Computed values

PBEsol run on YScO3 [Imma] finished: energy relative to the Pnma phase = 63.19 meV atom⁻¹
WC run on Ca2SiO4 [No. 11] (remark: doubtful: it includes the strain energy of another functional's geometry) finished: energy relative to the Pnma phase = 39.22 meV atom⁻¹